Calculated properties

Task: estimate the r²SCAN result for Pd₉CuIn₂ in P4/mmm.
Answer: ρλ along the worst axis 14.9 ×10⁻¹⁶ Ω m²

Task: estimate the r2SCAN+U result for alluaudite-type Na₂Fe₃(PO₄)₃.
Answer: 3d-projected electron count per Fe site in the occupied bands 6.0, normalized first moment of the occupied Fe 3d projected density of states about the VBM -4.83 eV, 3p-projected electron count per P site in the occupied bands 1.0, normalized first moment of the occupied P 3p projected density of states about the VBM -6.86 eV, 2p-projected electron count per O site in the occupied bands 5.1 and normalized first moment of the occupied O 2p projected density of states about the VBM -4.62 eV

Q: What does r2SCAN with spin–orbit coupling give for AlN in F-43m?
A: The split-off energy Δso is 0.019 eV, the spin splitting of the valence band is 0.00 meV and the spin splitting ΔCB is 0.00 meV.

Task: estimate the r²SCAN result for Ca₆Ga₂Al in Immm.
Answer: calculated band gap Eg 0.00 eV

Task: estimate the r²SCAN result for ZrTi2Zn3 in P4/mmm.
Answer: shear modulus 54.1 GPa, modulus of elasticity 140 GPa, Poisson's ratio 0.29, density ρ 6.52 g/cm3, modulus of hydrostatic compression 114 GPa and universal elastic anisotropy index 3.1

Q: What does r²SCAN give for Li₂PaRuO₆ in R3̄?
A: The density of states effective mass for electrons is 3.5 m₀, the effective density of states in the conduction band at room temperature is 1.6e+20 per cm³, the E(next same-spin CB) − E(lowest CB) is 0.26 eV, the hole eff. mass is 3.0 m₀, the density of states effective mass of holes is 3.6 m₀ and the effective density of states in the valence band at room temperature is 1.7e+20 per cm³.

Q: What does r²SCAN give for V₃WFe₂ in P4/mmm?
A: The DOS(EF) is 0.71 per eV per atom.

Task: estimate the r2SCAN+rVV10 result for AgInTeSe in I2₁2₁2₁.
Answer: B/G 3.75, longitudinal sound velocity 3.33 km s⁻¹, transverse acoustic velocity 1.48 km s⁻¹, mean sound velocity vm 1.67 km s⁻¹, θD 159 K and glass limit of κ_lat 0.36 W m-1 K-1

Task: estimate the r²SCAN result for Y₄CoSe₂S in P2/m.
Answer: second-order elastic constant C44 56.9 GPa, second-order elastic constant C55 53.9 GPa, second-order elastic constant C66 45.1 GPa, second-order elastic constant C15 -8.3 GPa, second-order elastic constant C25 17.8 GPa and second-order elastic constant C35 2.2 GPa

Task: estimate the r²SCAN result for Ti₂BiS in R3m.
Answer: 3d-projected electron count per Ti site in the occupied bands 3.1, DOS-weighted average of E − EF over occupied Ti 3d states -2.34 eV, 6s-projected electron count per Bi site in the occupied bands 1.7, DOS-weighted average of E − EF over occupied Bi 6s states -11.59 eV, 6p-projected electron count per Bi site in the occupied bands 3.6 and DOS-weighted average of E − EF over occupied Bi 6p states -3.23 eV

Task: estimate the r²SCAN result for ordered RuAs₁.₅P₀.₅ in Pm.
Answer: density of states effective mass for electrons 1.4 m₀, effective density of states in the conduction band at room temperature 4.3e+19 per cm³, ΔE to next CB 0.29 eV, hole eff. mass 0.32 m₀, density of states effective mass of holes 0.53 m₀ and effective density of states in the valence band at room temperature 9.8e+18 per cm³

Task: estimate the r²SCAN result for Ca4PtAu3 in Pmm2.
Answer: CIE 1976 lightness 72, color coordinate a* 0.00, CIE b* -1 and C* (CIELAB color) 1

Q: What does r²SCAN give for RhPdAuSn in F4̄3m?
A: The Re(ε) at 633 nm is -4.5 and the optical dielectric constant (imaginary part, 633 nm) is 14.

Q: What does r²SCAN give for CuPuSnS₃ in P2₁/m?
A: The electron effective mass is 3.20 m₀.

Q: What does r²SCAN give for GdOs2Si2 in I4/mmm?
A: The partial DOS of Gd 5d states at EF per eV and Gd atom is 0.58, the partial DOS of Gd 4f states at EF per eV and Gd atom is 0.035, the partial DOS of Os 5d states at EF per eV and Os atom is 0.72 and the partial DOS of Si 3p states at EF per eV and Si atom is 0.16.

Task: estimate the r²SCAN result for FeNi3Pd in P-1.
Answer: Fe magnetic moment 3.18 Bohr magnetons